Calculated properties

Crystal & Space group & Method & Result \\
\hline
C4H6N4O3S2 & P-1 & HSE06 & calculated min. direct gap 4.47 eV; calculated electronic band gap Eg with SOC included 4.40 eV \\
C12H12N2O5S & P-1 & HSE06 & calculated min. direct gap 2.55 eV; calculated electronic band gap Eg with SOC included 2.48 eV \\
CmVS3 & Pnma & HSE06 & calculated min. direct gap 0.86 eV; calculated electronic band gap Eg with SOC included 0.84 eV \\
C13H11F6N4P & P2_1/m & r2SCAN+rVV10 & calculated min. direct gap 3.62 eV \\